DFT results

| formula | space group | case | functional | photodiode 3 dB bandwidth [GHz] | quantum efficiency at a wavelength of 450 nm [%] | bandwidth-efficiency product (BEP) [GHz] | J_sat [A/cm²] |
|---|---|---|---|---|---|---|---|
| lead titanium tin oxide (Pb7Ti12SnO32) | Cm, monoclinic | wavelength: 450, thickness: 1000, diameter: 30, bias: 2, gap: HSE06, bands: semilocal | a photodiode's simulation (drift-diffusion, with HSE06's gap and AMSET on r2SCAN's bands) | 2.44 | 11 | 0.26 | 1989.0 |